According to r²SCAN+rVV10, polar orthorhombic (Pca21) HfO2 ((011) film at +2% biaxial strain, uniform polarization reversal with the polar and spacer layers swapping roles) has an average relative displacement of anions and cations on polarization reversal of 0.533 Å and a path-averaged Z* per anion of -1.91 e. At the optB88-vdW//rev-vdW-DF2 level, adsorbed CH2CHCH2 on the (111) surface of platinum (lateral cell area: 1.29 nm²) shows an average formation energy per adsorbed species at 0.8 per square nanometre, relative to CH4 and H2 in the gas phase of 1.67 eV, an average formation energy per adsorbed species at 1.6 per square nanometre, relative to CH4 and H2 in the gas phase of 1.73 eV, an average formation energy per adsorbed species at 2.3 per square nanometre, relative to CH4 and H2 in the gas phase of 1.78 eV, an average formation energy per adsorbed species at 3.1 per square nanometre, relative to CH4 and H2 in the gas phase of 1.83 eV, an average formation energy per adsorbed species at 3.9 per square nanometre, relative to CH4 and H2 in the gas phase of 1.99 eV and an average formation energy per adsorbed species at 4.7 per square nanometre, relative to CH4 and H2 in the gas phase of 2.28 eV. According to r²SCAN+rVV10, the reaction HfCp(NMe2)3 → C11H22HfN3* + H* (by C-H scission; HfCp(NMe2)3 = (cyclopentadienyl)tris(dimethylamido)hafnium) at a full inhibitor layer of pyridine (bound by pyridine → C5H4N* + ½ H2; 4.7 per nm²), less one molecule per cell, on bare (110) face of tungsten (slab cell with a surface area of 1.48 nm²) (remark: not checked against measurements; the inhibitors move aside, over an unknown barrier) has an E_TS relative to the separated reactants of 0.24 eV, a reaction barrier from the adsorbed state of 1.38 eV and a ΔE‡ shift of the TS level by the inhibitor (inhibited − uninhibited, best site on each) of 3.45 eV. According to optB88-vdW//rev-vdW-DF2, CH3C(CH)CH(ads) → CH3CCH(ads) + CH(ads) on Mo(321) (remark: the same calculation in rev-vdW-DF2 missed its lab check) has an activation energy from the adsorbed reactant of 0.82 eV. According to transition-state theory on r²SCAN+rVV10 with PBEsol's prefactor, Ir/Rh(111) (single adatom, 1.5% biaxial compression) (remark: not checked against measurements; functionals disagree on its spin; the slab's magnetism may be an artefact) has a k_hop per path along the easiest direction (T = 25 °C) of 2.6e+09 s⁻¹, a k_hop per path along the easiest direction (T = 100 °C) of 9.6e+09 s⁻¹ and a k_hop per path along the easiest direction (T = 250 °C) of 4.3e+10 s⁻¹. According to r2SCAN meta-GGA, an In atom (bonded to 5 O; 3.96 Å from the defect) at an O vacancy (charge +2; the missing O was bonded to 1 Ga and 2 Zn; nearest metals Zn at 2.2 Å, Ga at 2.3 Å, Zn at 2.5 Å, Zn at 3.1 Å and Ga at 3.7 Å) in low-density amorphous InGaZnO4 (5.53 g/cm³) (remark: such values missed their lab check, which had only other elements; a learned potential made the glass) has a C_Q(¹¹⁵In) of -256 MHz and an EFG asymmetry parameter η of 0.58. At the GGA-PBEsol level, the tetragonal polymorph of Hf0.5Zr0.5O2 (P42/nmc) (film constrained in plane to the (001) net of the polar phase, biaxially strained by -3%, own lowest-energy orientation, alloy modeled by one Hf16Zr16O64 SQS) (remark: not checked against measurements) shows a minimum pseudocubic lattice parameter of 4.883 Å, an intermediate axis length of the pseudocubic unit cell of 5.085 Å and a maximum pseudocubic lattice parameter of 5.218 Å. At the a mean-field microkinetic model on rev-vdW-DF2 (worse than guessing on published processes) level, TiSi2 growth on the Si-terminated (111) surface of C54-phase TiSi2 by thermal ALD (TiCl4 first, Si3H8 second) (doses: 10 Pa for 2 s then 100 Pa for 10 s, with 5 s purges) (remark: this model missed its lab check; saturation is unsure, as dense layers rebuild the surface; no growth of TiSi2; that may be false, as this functional puts deposition too far uphill) shows a net Si loading per cycle at T = 400 °C of -0.15 atoms/nm² and a net Ti loading per cycle at T = 400 °C of -0.075 atoms/nm². At the r²SCAN+rVV10 level, monoclinic (P21/c) ZrO2 with In on 12.5% of the cation sites and Nb on 12.5% of the cation sites (stress-free, one quasi-random Zr24In4Nb4O64 cell) shows an effective coordination number of indium of 6.5, an average length of bonds to In of 2.187 Å, an effective coordination number of zirconium of 6.7, an average length of bonds to Zr of 2.140 Å, an effective coordination number of niobium of 6.4 and an average length of bonds to Nb of 2.040 Å. According to a collision-limit estimate on ωB97M-V//PBE0-D3(BJ) with Lindemann falloff, the gas-phase reaction Al(N(CH3)2)2(iPr-amd) → Al(CH3CH(CH3)NC(CH3)NCHCH3)(N(CH3)2)2 + CH3 (iPr-amd: N,N'-diisopropylacetamidinate) (remark: not checked against measurements) has a log k upper limit (base 10, k in s⁻¹) at 300 °C and 100 Pa N2 of -10.1. At the HSE06 hybrid DFT level, O(i) in aluminum nitride (charge -1, spin 1/2, about Cs symmetry, nucleus: N with 4 Al at 1.77 to 2.05 Å and 1 O at 2.03 Å, with the most spin) (remark: this charge is never the stable one) shows a nitrogen-14 hyperfine interaction tensor eigenvalue closest to zero of -9.78 MHz, a ¹⁴N principal hyperfine coupling constant (middle by magnitude) of -10.1 MHz, a largest-magnitude principal value of the ¹⁴N hyperfine tensor of 86.9 MHz and a core-polarization contribution to the ¹⁴N isotropic hyperfine coupling constant of -32.7 MHz. At the transition-state theory on optB88-vdW//r²SCAN+rVV10 level, the reaction PhSH → S* + C6H5* + H* (in which further bonds part too; PhSH = benzenethiol) on bare Ru(0001) (1.01 nm² cell, gas at 10 Pa) (remark: r2SCAN+rVV10 missed its lab check on sticking probabilities; other bonds change too; with estimated vibrations) shows a log10 of the net rate per site in s⁻¹ at 150 °C, ignoring competing reactions of 4.4, a log10 of the net rate per site in s⁻¹ at 250 °C, ignoring competing reactions of 4.3, a log10 of the net rate per site in s⁻¹ at 350 °C, ignoring competing reactions of 4.3 and a log10 of the net rate per site in s⁻¹ at 450 °C, ignoring competing reactions of 4.3. According to r²SCAN ΔSCF, an O atom (of a hydroxyl; neighbours In at 2.19 Å (which has 5 O), In at 2.24 Å (6 O), In at 2.32 Å (3 O); H at 1.008 Å; 1.01 Å from the defect) at interstitial H (charge -1; as a hydroxyl; nearest metals In at 2.4 Å, In at 2.6 Å, In at 2.6 Å, In at 2.9 Å and In at 3.0 Å) in amorphous indium zinc oxide with an atomic In:Zn ratio of 5:1 (remark: a learned potential made the glass; it may ionize in a larger cell; metals trap two of the electrons, and in HSE06 such forms are almost never as stable as charge +1; includes a lasting rearrangement of the glass; without the cell's charged background, about 0.2 eV higher per unit of positive charge) has an O 1s XPS binding energy shift vs. the mean over O atoms in the defect-free film of 1.40 eV. According to a mean-field microkinetic model on r²SCAN+rVV10//rev-vdW-DF2 (worse than guessing on published processes), RuSi deposition on (110)-oriented, Ru/Si-terminated CsCl-type RuSi by thermal ALD with RuF5 dosed before SiH3N(CH3)2 (doses: 10 Pa for 2 s then 100 Pa for 10 s, with 5 s purges) (remark: this model missed its lab check; some by-products' volatility is assumed; saturation is unsure, as dense layers rebuild the surface; no growth of RuSi, with solid C favoured; that may be false, as this functional puts deposition too far uphill; not yet steady) has a net Ru loading per cycle at T = 100 °C of 0.082 atoms/nm² and a net Si loading per cycle at T = 100 °C of 0.00 atoms/nm². At the rev-vdW-DF2//r²SCAN+rVV10 level, the removal of one surface atom as CoF3(g) on initially bare CoSi2(111), ending in a Si-Co-Si trilayer, after adsorbing 16.4 F per nm² (A = 1.10 nm² per surface cell) (remark: not checked against measurements; a rebuilt layer, which a real surface needn't reach; an upper bound; r2SCAN+rVV10's magnetism here may be an artefact) shows an E_rem, lowest value among the sites found, any ligands sourced from the surface of 6.58 eV. According to unimolecular rate theory on ωB97M-V//PBE0-D3(BJ), gaseous CH3CH(CH3)CH2CH(CH3)CH3 (10 Pa diluted in 100 Pa N2) (remark: this method missed its lab check on main-group rates) has a log10 of the upper limit to the total single-step unimolecular decomposition rate in s⁻¹ at 100 °C of -29.3, a log10 of the upper limit to the total single-step unimolecular decomposition rate in s⁻¹ at 200 °C of -18.6, a log10 of the upper limit to the total single-step unimolecular decomposition rate in s⁻¹ at 300 °C of -11.6, a log10 of the upper limit to the total single-step unimolecular decomposition rate in s⁻¹ at 400 °C of -6.7 and a temperature at which the upper bound on the total single-step unimolecular decomposition rate constant reaches 0.01 s⁻¹ of 535 °C.